Computed values

Formula, Space group, Functional, Result
Bi4GeSc5, I4/m, r²SCAN+rVV10, average imaginary part of the interband relative permittivity (800–2500 nm) 21
Be8Os3Ti, P3m1, r2SCAN, interband ε2 at 3 eV 21; interband ε2 at 5 eV 8.9
BaPdSc2Se4, Cmcm, r2SCAN, occupied Se 4p band center relative to the valence band maximum -3.47 eV
BaVTeO6, P-31c, r2SCAN, electron band mass 27.00 m₀